Computed values

crystal	symmetry	case	functional	remark	result
amorphous indium gallium zinc oxide with an atomic ratio of In:Ga:Zn = 4:2:3	-	16 Ga atoms, defect-free, melt-quenched sample 5	LAK on r2SCAN geometries	such values missed their lab check; a learned potential made the glass	mean absolute ⁷¹Ga quadrupolar coupling constant C_Q over all sites 14.5 MHz; average magnitude of C_Q(⁷¹Ga) for the 13 Ga atoms bonded to 4 O 15.8 MHz; average magnitude of C_Q(⁷¹Ga) for the 3 Ga atoms bonded to 5 O 9.10 MHz
CH2C(O)CHCC(CC)CC* → CH2C(O)CHCC(C)CC* + C* on Ru(10-11)	-	-	r2SCAN+rVV10//rev-vdW-DF2	not checked against measurements	reaction energy at infinite separation of the adsorbed species -0.78 eV
a-InGaZnO4 model prepared by cooling at 270 K/ps	-	In atom (bonded to 5 O; 3.89 Å from the defect) at interstitial H (charge -1; as H on metal; nearest metals Zn at 1.7 Å, In at 1.8 Å, Zn at 2.9 Å, Ga at 3.2 Å and In at 3.4 Å)	LAK on r2SCAN geometries	such values missed their lab check, which had only other elements; a learned potential made the glass; usually not the lowest form at this charge; includes a lasting rearrangement of the glass	¹¹⁵In quadrupole coupling C_Q (eQV_zz/h) 221 MHz
amorphous HfO2 with 6.7 F per nm²	-	etch step *HfF4 + HCl(g) → *HfF4-Cl + H (on 1 O) (HCl splitting its H-Cl bond), at a site where one Hf atom starts bonded to O at 1.96, O at 2.03, O at 2.03, F at 2.16, F at 2.18, F at 2.25, F at 2.43 Å, 1.19 nm² cell	ωB97M-V//r2SCAN+rVV10	not checked against measurements; a barrierless path may exist; a higher saddle may lie on the way; one patch of a glass that a learned potential made; one site of one small amorphous model; the saddle covers only a later part of the step; the saddle may be that of another motion; the surface is metastable, as it has a lower form	activation energy from the initial state 0.50 eV; transition-state energy vs. reactants at infinite separation -0.58 eV
zinc-blende GeSi	F-43m	substitutional W impurity at the Ge site (WGe), ordered structure, neutral charge state, 2 unpaired electrons, defect concentration 1×10²⁰ cm⁻³	r2SCAN + T-matrix and Boltzmann transport	this method missed its lab check; leaves out scattering by the defect's spin or reorientation; the real, disordered material conducts heat much less well	200 K lattice thermal conductivity 56.0 W/(m·K); 400 K lattice thermal conductivity 33.8 W/(m·K); 600 K lattice thermal conductivity 25.8 W/(m·K)
B3-type AlN with cation-site occupancies of 16.7% Ca and 16.7% Hf	-	no applied stress, one SQS realization with cell contents Al32Ca8Hf8N48	r2SCAN+rVV10	not checked against measurements	lattice constant a 4.596 Å
3C-carborundum	-	substitutional H impurity at the C site (HC)	DD-RSH-CAM	a further charge may be stable	most positive stable charge state 3 e; lower end of the stable charge-state range 0.00 e
amorphous indium gallium zinc oxide with an atomic ratio of In:Ga:Zn = 4:1:1	-	O atom (bonded to 2 In and 2 Zn at 1.93 to 2.37 Å), defect-free, melt-quenched sample 1	HSE06 on r2SCAN geometries	such values missed their lab check; a learned potential made the glass	¹⁷O NMR quadrupolar coupling parameter C_Q -1.59 MHz